Calculated properties

Within r²SCAN+U, monoclinic Ag2BiNi2V2O8(AsO4) [C2/c] is found to have a density of 5.96 g/cm³ and an E_hull (compound itself excluded from the hull) of 19 meV atom⁻¹. tetragonal Fe3Pd2 [I4/mmm] was studied in r2SCAN, where its density equals 9.49 g/cm³, its E_hull (compound itself excluded from the hull) equals 2 meV atom⁻¹, its cohesive energy of the solid equals 4.54 eV per atom and its DOS(EF) equals 0.59 per eV per atom. Within r2SCAN, RhIr4 [R-3m] is found to have a density of 20.53 g/cm³, an E_hull (compound itself excluded from the hull) of 9 meV atom⁻¹, a cohesive energy of the solid of 6.77 eV per atom and a DOS(EF) of 1.01 per eV per atom. Y2CF2 [P63mc] was studied in r2SCAN, where its density equals 5.12 g/cm³, its E_hull (compound itself excluded from the hull) equals 18 meV atom⁻¹ and its cohesive energy of the solid equals 6.21 eV per atom. tetragonal TiTaVO6 [P42nm] was studied in r²SCAN+U, where its density equals 6.38 g/cm³ and its E_hull (compound itself excluded from the hull) equals 4 meV atom⁻¹. rhombohedral YGa3(BO3)3(OH)3 [R3] was studied in r2SCAN, where its density equals 4.44 g/cm³, its E_hull (compound itself excluded from the hull) equals 45 meV atom⁻¹ and its cohesive energy of the solid equals 5.54 eV per atom. Within r²SCAN+rVV10, monoclinic Ca(IO3)2 (calcium iodate) [P21] is found to have a density of 4.64 g/cm³, an E_hull (compound itself excluded from the hull) of 22 meV atom⁻¹ and a cohesive energy of the solid of 3.63 eV per atom. In the lab, Ca(IO3)2 (lautarite, P21/c) shows a density of 4.59 g/cm³ (293 K). Within r2SCAN, monoclinic Cd2Ge2AsP3 [Pc] is found to have a density of 4.83 g/cm³, an E_hull (compound itself excluded from the hull) of 7 meV atom⁻¹ and a cohesive energy of the solid of 3.02 eV per atom. Within rev-vdW-DF2, rhombohedral Sb3Te2 [R-3m] is found to have a density of 6.53 g/cm³, an E_hull (compound itself excluded from the hull) of 34 meV atom⁻¹ and a DOS(EF) of 0.62 per eV per atom. Within r²SCAN+rVV10, orthorhombic Li6BP(PO4)2 [Imm2] is found to have a density of 2.35 g/cm³, an E_hull (compound itself excluded from the hull) of 99 meV atom⁻¹ and a cohesive energy of the solid of 5.02 eV per atom. Within r²SCAN+rVV10, TiSeO4 [Pna21] is found to have a density of 4.32 g/cm³, an E_hull (compound itself excluded from the hull) of 255 meV atom⁻¹ and a cohesive energy of the solid of 5.02 eV per atom. Within optB86b-vdW, rhombohedral Ca2Zr2N3 [R-3m] is found to have a density of 4.66 g/cm³, an E_hull (compound itself excluded from the hull) of 31 meV atom⁻¹ and a DOS(EF) of 0.31 per eV per atom. Y3BO [C2/m] was studied in PBEsol, where its density equals 5.05 g/cm³, its E_hull (compound itself excluded from the hull) equals 155 meV atom⁻¹ and its DOS(EF) equals 0.93 per eV per atom. Within r2SCAN, triclinic Mg5Mo4Re2O24 [P-1] is found to have a density of 3.11 g/cm³, an E_hull (compound itself excluded from the hull) of 53 meV atom⁻¹ and a cohesive energy of the solid of 5.57 eV per atom. Within r2SCAN, orthorhombic Ba2SrO3 [Immm] is found to have a density of 5.71 g/cm³, an E_hull (compound itself excluded from the hull) of 21 meV atom⁻¹ and a cohesive energy of the solid of 5.21 eV per atom. InTaS2 [P63/mmc] was studied in rev-vdW-DF2, where its density equals 7.42 g/cm³, its E_hull (compound itself excluded from the hull) equals 20 meV atom⁻¹ and its DOS(EF) equals 0.38 per eV per atom.